1. GeAs4S8 (#216): r²SCAN shifted to the HSE06 gap long-wavelength index of refraction 3.29, high-frequency dielectric constant ε_∞ 10.8, 589 nm refractive index 4.17, E_onset (direct absorption, α = 1/μm) 2.07 eV, calculated energy difference ΔE (absorption onset minus band gap) 0.61 eV, E_onset (direct absorption, α = 10/μm) 2.28 eV
2. CdMnAl4Se8 (#81): r²SCAN+rVV10 shifted to the HSE06 gap long-wavelength index of refraction 2.34, high-frequency dielectric constant ε_∞ 5.49, 589 nm refractive index 2.46, Δn(λ → ∞) 0.015, 589 nm birefringence 0.017, Abbe number (ν_d) 16
3. KPbAs (#186): r²SCAN+rVV10 shifted to the HSE06 gap long-wavelength index of refraction 3.29, high-frequency dielectric constant ε_∞ 10.8, 589 nm refractive index 4.01, Δn(λ → ∞) 0.464, 589 nm birefringence 1.194, E_onset (direct absorption, α = 1/μm) 0.86 eV
4. C28H24N2O4S4 (#2): r²SCAN+rVV10 shifted to the HSE06 gap long-wavelength index of refraction 2.13, high-frequency dielectric constant ε_∞ 4.56, Δn(λ → ∞) 1.073, 589 nm birefringence 1.023, E_onset (direct absorption, α = 1/μm) 1.94 eV, calculated energy difference ΔE (absorption onset minus band gap) 0.21 eV
5. K3Bi2ScS6 (C2/m): r²SCAN+rVV10 shifted to the HSE06 gap long-wavelength index of refraction 2.61, high-frequency dielectric constant ε_∞ 6.80, 589 nm refractive index 2.87, Δn(λ → ∞) 0.294, 589 nm birefringence 0.440, E_onset (direct absorption, α = 1/μm) 3.13 eV
6. Fr2AsBr5 (#107): r²SCAN+rVV10 shifted to the HSE06 gap long-wavelength index of refraction 1.96, high-frequency dielectric constant ε_∞ 3.83, 589 nm refractive index 2.05, Δn(λ → ∞) 0.196, 589 nm birefringence 0.256, Abbe number (ν_d) 13
7. Fr2PbCl4 (#139): r²SCAN+rVV10 shifted to the HSE06 gap long-wavelength index of refraction 1.81, high-frequency dielectric constant ε_∞ 3.27, 589 nm refractive index 1.87, Δn(λ → ∞) 0.035, 589 nm birefringence 0.062, Abbe number (ν_d) 16
8. Ba2MoN3 (#2): r²SCAN shifted to the HSE06 gap long-wavelength index of refraction 2.61, high-frequency dielectric constant ε_∞ 6.79, 589 nm refractive index 2.89, Δn(λ → ∞) 0.227, 589 nm birefringence 0.407, E_onset (direct absorption, α = 1/μm) 1.46 eV